| Compound | Space group | Method | Result |
|---|---|---|---|
| La4RhTe3 | #221 | r2SCAN+rVV10 | shear modulus 24 GPa; elastic modulus (E) 63 GPa |
| NaHg11Zn5RuO18 | #1 | HSE06 | calculated Eg (direct) 1.87 eV |